Simulation summary

Calculations on Al substituting on the Mo site at the (211) twin interface in C11b-type MoSi2 (solute swapped for a Mo atom 1.6 Å from the plane of the boundary, one per 0.85 nm² of boundary area) with r²SCAN (remark: not checked against measurements) yield a solute segregation energy, referenced to a substitutional site in bulk MoSi2 (negative values favour segregation) of -1.69 eV.